Simulation summary

Formula & Space group & System & Functional & Remark & Result \\
\hline
Mg2CdTeO6 & R3, #146 & neutral vacant tellurium site, calculated in a cell of 40 atoms & r2SCAN & - & mean radial displacement of the defect's first coordination shell (positive outward) 0.318 Å; largest host-atom relaxation distance 0.430 Å \\
Hf4Nb2C3N3 & P2/m, #10 & neutral hafnium antisite on the niobium site (next to 4 C and 2 N), calculated in a cell of 24 atoms & r2SCAN & - & mean radial displacement of the defect's first coordination shell (positive outward) 0.007 Å; largest host-atom relaxation distance 0.015 Å \\
silver indium antimonide Ag6InSb & Pmm2, #25 & neutral silver antisite on the indium site, calculated in a cell of 32 atoms & r2SCAN & - & mean radial displacement of the defect's first coordination shell (positive outward) -0.025 Å; largest host-atom relaxation distance 0.039 Å \\
Pb6S4SeTe & Cm & neutral S vacancy (site 2 of 4), 36-atom cell & r²SCAN+rVV10 & - & mean radial displacement of the defect's first coordination shell (positive outward) -0.130 Å; largest host-atom relaxation distance 0.410 Å \\
GaAlTeSe & P3m1, #156 & neutral vacant selenium site (site 1 of 4), calculated in a cell of 48 atoms & r²SCAN+D3(BJ) & - & mean radial displacement of the defect's first coordination shell (positive outward) -0.040 Å; largest host-atom relaxation distance 0.741 Å \\
indium gallium aluminum arsenide In3Ga2Al3As8 & P222, #16 & neutral arsenic antisite on the aluminum site (site 2 of 2), calculated in a cell of 32 atoms & r2SCAN & - & mean radial displacement of the defect's first coordination shell (positive outward) 0.140 Å; largest host-atom relaxation distance 0.143 Å \\
K2BaMnV2O8 & P-3m1, #164 & neutral vacant potassium site, calculated in a cell of 28 atoms & HSE06 & doubtful: the result may have an error that comes from the set-up or the analysis & mean radial displacement of the defect's first coordination shell (positive outward) 0.086 Å \\
intermetallic YRhPt & Imma, #74 & neutral vacant yttrium site, calculated in a cell of 36 atoms & r2SCAN & - & mean radial displacement of the defect's first coordination shell (positive outward) -0.077 Å; largest host-atom relaxation distance 0.598 Å \\
intermetallic Mg2CoZn3 & R-3m, #166 & neutral magnesium antisite on the cobalt site, calculated in a cell of 24 atoms & r2SCAN & - & mean radial displacement of the defect's first coordination shell (positive outward) 0.100 Å; largest host-atom relaxation distance 0.114 Å \\
cesium palladium copper chloride Cs2PdCuCl6 & I4/mmm, #139 & neutral vacant chlorine site (next to 1 Cu and 1 Pd), calculated in a cell of 30 atoms & r2SCAN & - & mean radial displacement of the defect's first coordination shell (positive outward) 0.153 Å; largest host-atom relaxation distance 0.214 Å \\
YPt9Ga2 & P4/mmm & neutral Pt vacancy (site 1 of 4), 24-atom cell & r2SCAN & - & mean radial displacement of the defect's first coordination shell (positive outward) -0.001 Å; largest host-atom relaxation distance 0.014 Å \\
IrCo4 & I4/mmm & neutral Co vacancy (next to 12 Co), 25-atom cell & PBEsol & - & mean radial displacement of the defect's first coordination shell (positive outward) -0.024 Å; largest host-atom relaxation distance 0.064 Å \\
intermetallic Fe2CoNi3 & Cmmm, #65 & neutral cobalt antisite on the nickel site (next to 2 Co, 6 Fe and 4 Ni), calculated in a cell of 36 atoms & r2SCAN & - & mean radial displacement of the defect's first coordination shell (positive outward) -0.002 Å; largest host-atom relaxation distance 0.030 Å \\
hafnium molybdenum silicide HfMoSi & Pnma, #62 & neutral vacant silicon site, calculated in a cell of 24 atoms & r2SCAN & - & mean radial displacement of the defect's first coordination shell (positive outward) -0.037 Å; largest host-atom relaxation distance 0.075 Å \\
In3Ga3AsSb5 & P3m1 & neutral In vacancy (site 3 of 3), 36-atom cell & r2SCAN & - & mean radial displacement of the defect's first coordination shell (positive outward) -0.474 Å; largest host-atom relaxation distance 0.495 Å \\
RuRh4 & C2/m & neutral Ru-on-Rh antisite, 30-atom cell & r2SCAN & - & mean radial displacement of the defect's first coordination shell (positive outward) -0.014 Å; largest host-atom relaxation distance 0.025 Å \\
copper manganese iron oxide CuMnFe4O8 & F-43m, #216 & neutral vacant oxygen site (next to 3 Fe and 1 Mn), calculated in a cell of 28 atoms & r2SCAN & - & mean radial displacement of the defect's first coordination shell (positive outward) 0.061 Å; largest host-atom relaxation distance 0.076 Å \\
intermetallic TiNb2Ru4Al & R-3m, #166 & neutral titanium antisite on the niobium site, calculated in a cell of 32 atoms & r2SCAN & - & mean radial displacement of the defect's first coordination shell (positive outward) -0.011 Å; largest host-atom relaxation distance 0.024 Å \\
intermetallic Yb5Cu2Cd & I4/mcm, #140 & neutral vacant cadmium site, calculated in a cell of 32 atoms & r2SCAN & - & mean radial displacement of the defect's first coordination shell (positive outward) 0.003 Å; largest host-atom relaxation distance 0.146 Å \\
potassium copper hafnium sulfide KCuHfS3 & Cmcm, #63 & neutral vacant copper site, calculated in a cell of 36 atoms & r2SCAN & - & mean radial displacement of the defect's first coordination shell (positive outward) -0.017 Å; largest host-atom relaxation distance 0.076 Å \\
MgHf2C & P63/mmc & neutral Hf vacancy, 32-atom cell & r2SCAN & - & mean radial displacement of the defect's first coordination shell (positive outward) 0.102 Å; largest host-atom relaxation distance 0.124 Å \\
YNi2In & P63/mmc & neutral Ni-on-In antisite, 32-atom cell & r2SCAN & - & mean radial displacement of the defect's first coordination shell (positive outward) -0.153 Å; largest host-atom relaxation distance 0.161 Å \\
intermetallic Hf2MoGa5 & I4/mmm, #139 & neutral gallium antisite on the hafnium site, calculated in a cell of 32 atoms & r2SCAN & - & mean radial displacement of the defect's first coordination shell (positive outward) -0.040 Å; largest host-atom relaxation distance 0.260 Å \\
manganese ruthenium iridium germanide MnRuIrGe & F-43m, #216 & neutral manganese antisite on the ruthenium site, calculated in a cell of 32 atoms & PBEsol & doubtful & mean radial displacement of the defect's first coordination shell (positive outward) -0.028 Å; largest host-atom relaxation distance 0.038 Å \\
O3-LiTiS2 & - & neutral lithium antisite on the titanium site, calculated in a cell of 52 atoms & r2SCAN & - & mean radial displacement of the defect's first coordination shell (positive outward) 0.055 Å; largest host-atom relaxation distance 0.086 Å \\
tantalum niobium rhenium sulfide TaNb2ReS8 & Imm2, #44 & neutral rhenium antisite on the sulfur site (site 2 of 4), calculated in a cell of 24 atoms & r²SCAN+rVV10 & - & mean radial displacement of the defect's first coordination shell (positive outward) -0.013 Å; largest host-atom relaxation distance 0.178 Å \\
Ru2Cl5I & Amm2, #38 & neutral vacant chlorine site (site 1 of 3), calculated in a cell of 32 atoms & r²SCAN+D3(BJ) & - & mean radial displacement of the defect's first coordination shell (positive outward) 0.044 Å; largest host-atom relaxation distance 0.082 Å \\
Cr3GaTiSe8 & R3m & neutral Ti-on-Cr antisite, 26-atom cell & r2SCAN & - & mean radial displacement of the defect's first coordination shell (positive outward) 0.039 Å; largest host-atom relaxation distance 0.130 Å \\
titanium niobium aluminum carbide Ti3Nb2Al2C3 & R-3m, #166 & neutral titanium antisite on the aluminum site, calculated in a cell of 40 atoms & r2SCAN & - & mean radial displacement of the defect's first coordination shell (positive outward) 0.012 Å; largest host-atom relaxation distance 0.039 Å \\
intermetallic Hf2PdNi9 & P4/mmm, #123 & neutral vacant nickel site (site 4 of 4), calculated in a cell of 48 atoms & r2SCAN & - & mean radial displacement of the defect's first coordination shell (positive outward) -0.012 Å; largest host-atom relaxation distance 0.172 Å \\
intermetallic Sc4RuIr3 & I4/mmm, #139 & neutral vacant ruthenium site, calculated in a cell of 32 atoms & r2SCAN & - & mean radial displacement of the defect's first coordination shell (positive outward) 0.003 Å; largest host-atom relaxation distance 0.029 Å \\
tantalum tungsten molybdenum phosphide Ta2W2Mo3P7 & P3m1, #156 & neutral tungsten antisite on the molybdenum site (site 2 of 3), calculated in a cell of 56 atoms & r2SCAN & - & mean radial displacement of the defect's first coordination shell (positive outward) -0.001 Å; largest host-atom relaxation distance 0.005 Å \\